Crystal & Space group & Method & Computed band gap [eV] \\
\hline
Zn3Al2Sn3As8 & I-43m & HSE06 hybrid DFT & 0.92 \\